{"formula": "bixbyite yttrium oxide", "case": "Si replacing Y next to Si replacing Y, charge +2, C1 symmetry, local vibrational mode: the 4th highest of 8", "xc": "r2SCAN", "angle between ⟨100⟩ and the displacement of one of the two Si atoms in the defect [°]": 24}